{"compound": "amorphous Si2N2O with 1.7 NH2, 3.4 OH and 3.4 NH per nm²", "system": "etch step (*NH)2(*O)Si(OH) + HF(g) + H2O(g) → (*NH)2SiF(OH) + *OH + H2O(g) (HF breaking the Si-O back bond, with H2O as the proton's relay), at the Si that starts bonded to O at 1.62, O at 1.66, N at 1.70 and N at 1.73 Å, whose 1.66 Å bond breaks, 1.18 nm² cell", "method": "r²SCAN+rVV10", "remark": "one patch of a glass that a learned potential made; one site of one small amorphous model; the surface is metastable, as it has a lower form", "lower limit of the transition-state imaginary vibrational frequency [cm^-1]": 697}
{"compound": "amorphous SiO2 with a surface F coverage of 4.1 nm⁻²", "system": "etch step (*O)SiF3 + HF(g) + NH3(g) → *OH + NH3(g) + SiF4(g) (HF breaking the last Si-O back bond, with NH3 as the proton's relay; once the site has reacted with 2 HF), Si site with initial Si-F bond lengths of 1.56, 1.57 and 1.57 Å and Si-O of 1.60 Å, cleavage of the 1.60 Å bond, 1.45 nm² surface cell", "method": "r²SCAN+rVV10", "remark": "one patch of a glass that a learned potential made; one site of one small amorphous model; the saddle covers only a later part of the step; the surface is metastable, as it has a lower form; so low a frequency is only rough", "lower limit of the transition-state imaginary vibrational frequency [cm^-1]": 110}